First-principles data

At the DFT-r2SCAN level, orthorhombic Y12Cu5In [Immm] shows a formation energy of -0.21 eV/atom.